Computed values

r2SCAN meta-GGA run on Mg4Hg6Te5S3Se2 [C2] finished: volume = 30.1 Å³/atom
PET-MAD-S 1.6 (machine-learned potential) run on LaRhGe [C2/m] finished: volume = 22.2 Å³/atom
PET-OMAD-S+D3(BJ) (machine-learned potential) run on SbAsTe3 [Pnma] finished: volume = 27.8 Å³/atom
EAM (force field) run on AgCu5 [Amm2] finished: volume = 12.9 Å³/atom
PET-MAD-S 1.6 (machine-learned potential) run on BaSrAl4Ge4 [Cmmm] (remark: doubtful: it relaxed to a cell whose proportions differ from the given one's by over 8%) finished: volume = 23.0 Å³/atom
r2SCAN meta-GGA run on CrRh2 [Cmcm] finished: volume = 12.9 Å³/atom
r2SCAN meta-GGA run on Ac4Cu2Ag2O4SeS3 [Fmm2] finished: volume = 19.8 Å³/atom
DFT (PBEsol) run on Li5ReN4 [Pmmn] finished: volume = 10.7 Å³/atom